Computed values

Crystal & Symmetry & System & Method & Remark & Surface energy σ [J/m^2] \\
\hline
tetragonal LaRhNP & P4/nmm, #129 & (100) surface, 7.8 Å film & mBEEF & doubtful: it includes the strain energy of another functional's geometry & 1.30 \\
rhombohedral MgB & R-3m, #166 & (11-20) surface, 6.2 Å film & hybrid DFT (HSE06) & doubtful: it includes the strain energy of another functional's geometry & 1.71 \\
tetragonal Sc$_5$CN$_4$ & I4/m, #87 & (110) surface, 10.1 Å film & HISS & doubtful: it includes the strain energy of another functional's geometry & 2.08 \\
tetragonal LaRh$_2$SbAs & P4/nmm, #129 & (100) surface, 8.8 Å film & DFT (r2SCAN) & - & 1.08 \\
orthorhombic Cu$_6$Zn$_5$Al & Cmmm, #65 & (010) surface, 6.3 Å film & HSE12s & doubtful: it includes the strain energy of another functional's geometry & 1.19 \\
Cs2PdTe2 & Immm & (010) surface, 16.4 Å film & HSEsol+SOC & doubtful: it includes the strain energy of another functional's geometry & 0.32 \\
Y3N2 & R-3m & (11-20) surface, 6.9 Å film & DFT (PBEsol) & - & 1.47 \\
hexagonal La$_3$FeAl$_3$Si$_2$ & P-62m, #189 & (10-10) surface, 6.1 Å film & DFT (PBEsol) & - & 1.24 \\
cubic TiTaW$_2$ & F-43m, #216 & (110) surface, 4.5 Å film & EAM (force field) & - & 2.06 \\
HgZn2Se3 & Cc & (010) surface, 18.5 Å film & r2SCAN+rVV10 & doubtful: it includes the strain energy of another functional's geometry & 0.43 \\
monoclinic RhNiCu$_2$ & C2/m, #12 & (010) surface, 6.4 Å film & DFT (PBEsol) & - & 2.35 \\
Co2WSi2 & I4/mmm & (100) surface, 5.3 Å film & DFT (PBEsol) & - & 2.64 \\
tetragonal Sc$_5$Bi$_4$Se & I4/mmm, #139 & (110) surface, 11.7 Å film & r2SCAN+SOC & doubtful: it includes the strain energy of another functional's geometry & 0.44 \\
tetragonal Fe$_8$Ni & I4/mmm, #139 & (100) surface, 8.4 Å film & PET-OMat-S (machine-learned potential) & - & 2.63 \\
tetragonal La$_5$InSe$_4$ & I4/m, #87 & (100) surface, 9.7 Å film & hybrid DFT (HSE06) & doubtful: it includes the strain energy of another functional's geometry & 0.77 \\
orthorhombic Sn$_2$Ge$_3$C & Imm2, #44 & (100) surface, 9.7 Å film & HISS & doubtful: it includes the strain energy of another functional's geometry & 0.60 \\